First-principles data

| Crystal | System | Method | Remark | Result |
|---|---|---|---|---|
| isolated system of one neutral fluorine atom and one neutral copper atom | unrestricted formalism, lowest electronic state obtained | scalar-relativistic r²SCAN | - | difference between the numbers of majority- and minority-spin electrons at 1 Å 0.00; difference between the numbers of majority- and minority-spin electrons at 1.1 Å 0.00; difference between the numbers of majority- and minority-spin electrons at 1.2 Å 0.00; difference between the numbers of majority- and minority-spin electrons at 1.3 Å 0.00; difference between the numbers of majority- and minority-spin electrons at 1.4 Å 0.00; difference between the numbers of majority- and minority-spin electrons at 1.5 Å 0.00 |
| isolated system of one neutral aluminum atom and one neutral lanthanum atom | unrestricted formalism, lowest electronic state obtained | scalar-relativistic r²SCAN | - | difference between the numbers of majority- and minority-spin electrons at 1.3 Å 0.00; difference between the numbers of majority- and minority-spin electrons at 1.4 Å 0.00; difference between the numbers of majority- and minority-spin electrons at 1.5 Å 0.00; difference between the numbers of majority- and minority-spin electrons at 1.6 Å 0.00; difference between the numbers of majority- and minority-spin electrons at 1.8 Å 0.00; difference between the numbers of majority- and minority-spin electrons at 2 Å 0.00 |
| isolated system of one neutral chlorine atom and one neutral iodine atom | unrestricted formalism, lowest electronic state obtained | scalar-relativistic r²SCAN | - | difference between the numbers of majority- and minority-spin electrons at 2.2 Å 0.00 |
| isolated system of one neutral manganese atom and one neutral strontium atom | unrestricted formalism, lowest electronic state obtained | scalar-relativistic ωB97M-V | unlike r2SCAN's | difference between the numbers of majority- and minority-spin electrons at 0.35 Å 1; difference between the numbers of majority- and minority-spin electrons at 1.5 Å 3; difference between the numbers of majority- and minority-spin electrons at 2.4 Å 5 |
| isolated system of one neutral chromium atom and one neutral lutetium atom | unrestricted formalism, lowest electronic state obtained | scalar-relativistic r²SCAN | spin-contaminated, so the true ground state's may differ | difference between the numbers of majority- and minority-spin electrons at 2 Å 3; difference between the numbers of majority- and minority-spin electrons at 2.2 Å 5; difference between the numbers of majority- and minority-spin electrons at 2.4 Å 5 |
| isolated system of one neutral palladium atom and one neutral tin atom | unrestricted formalism, lowest electronic state obtained | scalar-relativistic MP2 | unlike r2SCAN's | difference between the numbers of majority- and minority-spin electrons at 1.5 Å 0.00 |
| isolated system of one neutral niobium atom and one neutral bismuth atom | unrestricted formalism, lowest electronic state obtained | scalar-relativistic PBE0 | unlike r2SCAN's | difference between the numbers of majority- and minority-spin electrons at 1.3 Å 0.00 |
| an isolated pair of neutral Cl and Ru atoms | lowest electronic state found, spin-unrestricted | scalar-relativistic r²SCAN | - | difference between the numbers of majority- and minority-spin electrons at 1.4 Å 3; difference between the numbers of majority- and minority-spin electrons at 1.5 Å 3; difference between the numbers of majority- and minority-spin electrons at 1.6 Å 3; difference between the numbers of majority- and minority-spin electrons at 1.8 Å 3; difference between the numbers of majority- and minority-spin electrons at 2 Å 3 |
| isolated system of one neutral cobalt atom and one neutral molybdenum atom | unrestricted formalism, lowest electronic state obtained | scalar-relativistic MP2 | unlike r2SCAN's | difference between the numbers of majority- and minority-spin electrons at 0.6 Å 3; difference between the numbers of majority- and minority-spin electrons at 1.4 Å 1; difference between the numbers of majority- and minority-spin electrons at 1.5 Å 1; difference between the numbers of majority- and minority-spin electrons at 1.6 Å 1 |
| isolated system of one neutral fluorine atom and one neutral thallium atom | unrestricted formalism, lowest electronic state obtained | scalar-relativistic r²SCAN | - | difference between the numbers of majority- and minority-spin electrons at 0.6 Å 2; difference between the numbers of majority- and minority-spin electrons at 0.7 Å 2; difference between the numbers of majority- and minority-spin electrons at 0.8 Å 2; difference between the numbers of majority- and minority-spin electrons at 0.9 Å 2; difference between the numbers of majority- and minority-spin electrons at 1 Å 2; difference between the numbers of majority- and minority-spin electrons at 1.1 Å 2 |
| isolated system of one neutral aluminum atom and one neutral copper atom | unrestricted formalism, lowest electronic state obtained | scalar-relativistic ωB97M-V | unlike r2SCAN's | difference between the numbers of majority- and minority-spin electrons at 1.4 Å 0.00 |
| isolated system of one neutral hydrogen atom and one neutral tellurium atom | unrestricted formalism, lowest electronic state obtained | scalar-relativistic r²SCAN | - | difference between the numbers of majority- and minority-spin electrons at 0.25 Å 1; difference between the numbers of majority- and minority-spin electrons at 0.3 Å 1; difference between the numbers of majority- and minority-spin electrons at 0.35 Å 1; difference between the numbers of majority- and minority-spin electrons at 0.4 Å 1; difference between the numbers of majority- and minority-spin electrons at 0.45 Å 1; difference between the numbers of majority- and minority-spin electrons at 0.5 Å 1 |